Within N12-SX, a freestanding sheet of HfS9SeSn4 is found to have a calculated widest gap near the Fermi level of 1.488 eV and a calculated gap between filled and empty levels of 1.488 eV.